Computed values

Q: What does a mean-field microkinetic model on optB88-vdW//rev-vdW-DF2 (worse than guessing on published processes) give for thermal ALD of Ru on Ru(0001) from Ru(chd)(CO)3, then O3 (doses: 10 Pa for 2 s then 100 Pa for 10 s, with 5 s purges, chd: 1,3-cyclohexadiene) (remark: this model missed its lab check; the model has no sink for the precursor's carbon, so any that stays limits growth; unlimited, CVD-like growth from an endless supply of gas, with solid C favoured)?
A: The net Ru growth per cycle (200 °C) is 1900 atoms/nm², the net Ru growth per cycle (300 °C) is 91000 atoms/nm² and the net Ru growth per cycle (400 °C) is 120000 atoms/nm².